First-principles data

bare Ru(0001), reaction HfCl4 → HfCl3* + Cl* at a full inhibitor layer of diethyl disulfide (bound by Et2S2 → 2 C2H5S*; 2.5 per nm²), less one molecule per cell,, 1.57 nm² cell by rev-vdW-DF2//r2SCAN+rVV10 (remark: not checked against measurements; the inhibitors move aside, over an unknown barrier) → E(adsorbed products) − E(separated reactants) -2.59 eV
the reaction CCO* → C2* + O* on Mo(321) by rev-vdW-DF2 (remark: not checked against measurements) → reaction energy E_rxn, non-interacting separate adsorbates -1.62 eV